* GaI4In3Se4 in P1, no. 1: r2SCAN+D3(BJ) mean atomic volume 34.2 Å3/atom
* Mo2PtRh in Cmmm, no. 65: DFT-r2SCAN E_form -0.24 eV/atom